DFT results

| Crystal | Symmetry | measured | Functional | Modulus of elasticity in shear [GPa] | Young modulus [GPa] |
|---|---|---|---|---|---|
| trigonal LaFeO3 | P31c | LaFeO3 (Pnma): Young's modulus = 213 GPa (ceramic) | r2SCAN+U | 61.9 | 155 |